DFT results

We ran r2SCAN with HSE06 band edges on the point defect $\mathrm{Ru_{i}}$ in WO$_{3}$ (P2$_{1}$/c) (remark: a lower state may be missing; less sure for a partly filled d or f shell; a charge may not be stable; the host's gap is unsure) and found that its (+3/+4) charge transition level above the VBM is 2.17 eV, its (+3/+4) charge transition level below the CBM is 0.93 eV, its (+2/+3) charge transition level above the VBM is 2.38 eV and its (+2/+3) charge transition level below the CBM is 0.72 eV. We ran r2SCAN with HSE06 band edges on the point defect $\mathrm{Pt_{Y}}$ in Al$_{3}$YN$_{4}$ (Cm) (ordered alloy) (remark: spin-orbit coupling matters here, and is left out; less sure for a partly filled d or f shell; the host's gap may be too narrow) and found that its (+1/+2) charge transition level above the VBM is 0.77 eV, its (+1/+2) charge transition level below the CBM is 2.94 eV, its (0/+1) charge transition level above the VBM is 1.56 eV, its (0/+1) charge transition level below the CBM is 2.15 eV, its (-1/0) charge transition level above the VBM is 2.19 eV and its (-1/0) charge transition level below the CBM is 1.52 eV.